Simulation summary

When La2Co3 (#64) ((001) plane strained biaxially by -1%) is calculated with DFT (PBEsol), the longest distance from La to its first shell of neighbours is 3.557 Å and the strain normal to the (001) plane is 1.619 %. When lanthanum(III) sulfide (#62) ((001) plane strained biaxially by +1.5%) is calculated with DFT-LDA, the longest distance from La to its first shell of neighbours is 3.132 Å and the strain normal to the (001) plane is -1.268 %.